crystal  space group  case  method  remark  result  expt.
LiTiO(AsO₄)  Pnma  -  r²SCAN  -  theoretical energy band gap 3.83 eV  -
Ag₂ZnBe₃Al₂Te₈  P4̄  -  a search for surface states (r2SCAN+rVV10)  may differ on a face or cut of like energy  theoretical energy depth to which empty surface states extend into the bandgap 0.17 eV; theoretical energy by which filled surface states extend into the bandgap 0.06 eV; theoretical total extent of surface states into the band gap 0.23 eV  -
YPtPb  P6̄2m  -  GGA-PBEsol  -  K0 107 GPa  -
Ni₃GaSb(112̄0) surface  P6̄m2  slab: large  r²SCAN  -  energy of hydrogen adsorption with the regularized-restored SCAN (r²SCAN) functional -0.71 eV  -
Ta₂Co₃Rh₃(111) surface  Im3̄m  -  r²SCAN  -  γ_surf 2.43 J m-2  -
brizziite (NaSbO₃)  -  -  HSE  -  theoretical energy band gap 4.75 eV  band gap = 3.6 eV (ilmenite)
Mn₂Fe₂BSb₂  I4/m  -  r²SCAN  -  volume 14.7 Å^3/atom  -
ReRuP  Pnma  -  r²SCAN  -  formation energy -0.34 eV/atom  -